GGA-PBEsol run on single molybdenum atom adsorbed on the Mo/Si-terminated (110) facet of C11b-structured MoSi2, ideal bulk-truncated surface (remark: the same calculation in r2SCAN missed its lab check on pure metals' adatoms; its lowest form is Mo on Si's site plus Si adatom; this ideal face wouldn't be stable in equilibrium; may not be converged with the cell's size) finished: diffusion activation energy parallel to [-110], including the defect formation energy, for the stoichiometric crystal at 300 °C = 3.84 eV, effective diffusion barrier across [-110], formation energy plus migration barrier, stoichiometric crystal at 300 °C = 3.76 eV